DFT results

[r2SCAN+rVV10] 6.25 cat% La-doped t-ZrO2 (P42/nmc) with charge-compensating vacancies on 1.56% of the oxygen sites and dopants filling, one after another, neighboring cation layers normal to the polar-phase b axis, stress-free, Zr30La2O63 cell (remark: the tetragonal cell is distorted, and is tetragonal only on average): ⟨Z*⟩ of La = 4.29 e, ⟨Z*⟩ of Zr = 5.42 e, ⟨Z*⟩ of O = -2.72 e
[r2SCAN+rVV10] Hf0.5Zr0.5O2 with the monoclinic P21/c structure, La acceptors on 6.25% of the cation sublattice, O-site vacancies (1.56%) providing charge compensation, clamped to the polar phase's (111) plane at +3% biaxial strain, in its own lowest orientation, one quasi-random Hf15Zr15La2O63 cell: ⟨Z*⟩ of La = 4.32 e, ⟨Z*⟩ of Hf = 5.17 e, ⟨Z*⟩ of Zr = 5.24 e, ⟨Z*⟩ of O = -2.62 e
[r2SCAN+rVV10] tetragonal (P42/nmc) phase of Hf0.5Zr0.5O2 doped with La on 12.5% of cation sites, with 3.12% of the O sites vacant for charge compensation, clamped to the polar phase's (111) plane at 0% biaxial strain, in its own lowest orientation, one quasi-random Hf14Zr14La4O62 cell (remark: the tetragonal cell is distorted, and is tetragonal only on average): ⟨Z*⟩ of La = 4.22 e, ⟨Z*⟩ of Hf = 5.22 e, ⟨Z*⟩ of Zr = 5.37 e, ⟨Z*⟩ of O = -2.66 e